Within transition-state theory on ωB97M-V//r²SCAN+rVV10, the reaction C3H9OSi* + H* → C3H10OSi at a full inhibitor layer of (dimethylamino)trimethylsilane (bound by SiMe3(NMe2) + H* → SiC3H9* + C2H7N; 3.1 per nm²) on OH-covered m-HfO2(-111) (terminal hydroxyls: 2.3 nm⁻², bridging hydroxyls: 2.3 nm⁻²) (1.31 nm² supercell) (remark: r2SCAN+rVV10 missed its lab check on layers' densities and losses; a lower path may exist) is found to have a Arrhenius activation energy of the forward reaction (250 °C) of 0.93 eV, a log10 of the rate constant of the forward reaction in s⁻¹ (250 °C) of 4.5 and a log10 of the reverse rate constant in s⁻¹ (250 °C) of 10.4. Within transition-state theory on r²SCAN+rVV10, the reaction [C6H5O]* + Ru(tmm)(CO)3 → [C6H5O]Ru(tmm)(CO)2* + CO (Ru(tmm)(CO)3 = tricarbonyl(trimethylenemethane)ruthenium) at a full inhibitor layer of phenol (bound by phenol → C6H5O* + ½ H2; 5.6 per nm²) on clean TiN(100) (surface cell area 1.78 nm², p = 10 Pa) (remark: not checked against measurements; from a constrained structure, not a true saddle; other bonds change too; the final products' energy is unknown; with estimated vibrations) is found to have a log10 of the net rate per site in s⁻¹, ignoring competing reactions (150 °C) of -137.2, a log10 of the net rate per site in s⁻¹, ignoring competing reactions (250 °C) of -111.4 and a log10 of the net rate per site in s⁻¹, ignoring competing reactions (350 °C) of -93.9.